{"compound": "c-In2O3", "system": "substitutional Cr impurity at the In site, C2-symmetric In site, charge +1, 2 unpaired electrons", "method": "r2SCAN", "distance from Cr to O (the 3 nearest O) [Å]": 1.91, "stretching force constant between Cr and O (the 3 nearest O) [eV/Å²]": 4.2, "distance from Cr to O (the 4th nearest O) [Å]": 1.92, "stretching force constant between Cr and O (the 4th nearest O) [eV/Å²]": 4.0, "distance from Cr to O (the 5th to 6th nearest O) [Å]": 2.12, "stretching force constant between Cr and O (the 5th to 6th nearest O) [eV/Å²]": 0.5}